Simulation summary

compound & symmetry & method & remark & result & expt. \\
\hline
NdAu5As2 & P21/m & DFT-r2SCAN & 4f moments left out & magnetization M 0.00 μB per atom & - \\
BaS4Y2 & Cmcm, No. 63 & DFT-r2SCAN & - & crystallographic density D_x 4.05 g/cm3; atomisation energy per atom 5.62 eV/atom & BaS4Y2 (CaFe2O4 type, Pnma): density = 4.1 g/cm³ (pycnometry) \\
RbAuC2 & P4/mmm & DD-r2SCANH with spin-orbit coupling & - & excess of the smallest direct bandgap over the fundamental bandgap at the DD-r2SCANH level 0.12 eV & - \\
Cl5InSn & P21, No. 4 & HSEsol & - & calculated E_g^dir 3.46 eV; calculated band gap with SOC 3.26 eV; crystallographic density D_x 3.16 g/cm3; E_hull (compound itself excluded from the hull) 82 meV/atom & - \\
Cu5Mg4Sc2Zn3 & R-3m, No. 166 & DFT-r2SCAN & - & magnetization M 0.00 μB per atom & - \\
RbFeBr3 & Amm2 & DFT-PBE & - & magnetization M 0.00 μB per atom & - \\
LiAgB2O4 & P-1 & r2SCAN+rVV10 & - & volume 10.4 A^3/atom & - \\
BeCdHgN7P3 & R3m, No. 160 & DFT-HSE06 & - & calculated E_g 0.00 eV & - \\
LiCaAgC4 & C2 & DFT-HSE06 & - & calculated E_g^dir 4.23 eV & - \\
As2BaBeCo & I-4m2, No. 119 & DFT-PBE & - & formation energy from the elements -0.54 eV/atom & - \\
ScZrCoSi2 & C2/m & DFT-r2SCAN & the magnetic order is undecided & magnetization M 0.10 μB per atom & - \\
U9Si2C8 & I4/mmm & DFT-PBE & - & calculated E_g 0.00 eV & - \\